Calculated properties

At the PBEsol on HSE06 geometries level, Pt_{Al} in AlN (charge 0, spin 3/2, about C3v symmetry, nucleus: Al with 4 N at 1.89 to 1.91 Å, 5.02 Å from the atom with the most spin) (remark: the isotropic part lacks core polarization) shows a ²⁷Al Fermi contact coupling A_iso of 3.30 MHz and a ²⁷Al anisotropic hyperfine constant b (A∥ = a + 2b) of 0.47 MHz.

According to HSE06, Pt_{Zr} in monoclinic ZrO₂ (P2₁/c) (total magnetic moment 1 μB for q = -3 and 0 μB for q = -4, metastable configuration at q = -3) (remark: it has rearranged away from the named sites; one charge is never the lowest (negative U); the host also self-traps holes; such values missed their lab check) has a PL FWHM (0 K, hole capture, initial charge -4) of 0.43 eV.

According to LAK on r2SCAN geometries, a Ga atom (bonded to 4 O; 2.97 Å from the defect) at interstitial H (charge -1; as H on metal; nearest metals Ga at 1.6 Å, Zn at 2.4 Å, Ga at 2.8 Å, Zn at 2.9 Å and Ga at 3.0 Å) in amorphous mixed oxide of indium, gallium and zinc in the atomic proportions 1:4:1 (remark: such values missed their lab check; a learned potential made the glass; usually not the lowest form at this charge; the sign means little, as η is near 1) has a ⁷¹Ga quadrupolar coupling constant C_Q of 12.9 MHz.

According to ωB97M-V//r2SCAN+rVV10, the reaction O-H* + Fe(iPr-amd)2 → O-Fe(iPr-amd)* + HiPr-amd (first ligand exchange; iPr-amd = N,N'-diisopropylacetamidinato) on OH-terminated α-Al₂O₃(0001) with a bridging-OH coverage of 15.3 per nm² (1.37 nm² slab cell) (remark: r2SCAN+rVV10 missed its lab check on barriers) has an energetic span δE, max(Ej − Ei) with state j after state i, desorption included of 1.14 eV.

According to r2SCAN ΔSCF, an O atom (neighbours Ga at 1.84 Å (which has 4 O), Zn at 1.91 Å (3 O), Zn at 1.99 Å (4 O); 3.03 Å from the defect) at an O vacancy (charge +2; the missing O was bonded to 1 Ga and 3 Zn; nearest metals Zn at 2.3 Å, Zn at 2.4 Å, Zn at 2.5 Å, Ga at 3.1 Å and Zn at 3.4 Å) in a-Ga-Zn-O (cation ratio Ga:Zn = 1:5) (remark: not checked against measurements; a learned potential made the glass; includes a lasting rearrangement of the glass; without the cell's charged background, about 0.2 eV higher per unit of positive charge) has an EB(O 1s) − ⟨EB(O 1s, defect-free film)⟩ of 0.48 eV.

According to r2SCAN, Si_N-doped cubic BN (F-43m) at 1.56% N-site occupancy (1.3×10^21 cm^-3) (non-SOC calculation, ordered array of charge-neutral dopants, undoped r2SCAN cell parameters, dopant point group 3m) (remark: not checked against measurements; another form is close in energy, and other methods may prefer it) has an energy shift of the top of the valence band on doping, with the cores of the host atoms lined up of -0.177 eV, an unfolded weight at the valence band edge Ev of 82 %, a proportion of the VBM wavefunction residing on Si of 1.1 %, a valence band edge spin splitting (minority minus majority) of 0.026 eV, a ΔEC on doping (host-core aligned) of -0.001 eV and an unfolded spectral weight of the conduction band minimum of 98 %.

According to PBE0-D3(BJ)/SMD//B3LYP-D4, the aqueous cleavage of the Si-N bond of Si(NHSiH3)F2-NHSiH3 (a cluster model of silicon nitride) by water (helped by NH3) (3 further explicit waters, etchant at 1 mol/L, associative path) (remark: this method missed its lab check; ωB97M-V's Si-N barriers are far below those from measured etch rates) has a maximum Gibbs energy rise from the reactants or any minimum to a later transition state at 25 °C of 41.7 kJ/mol and a log10 of the Eyring rate constant per bond (s⁻¹) at 25 °C and 1 M etchant of 5.5.

According to ωB97M-V//PBE0-D3(BJ), the gas-phase reaction LaCp2(SiMe3) → LaCp2 + SiMe3 (remark: not checked against measurements) has a ΔG_rxn at 700 K and 1 bar of 100 kJ/mol.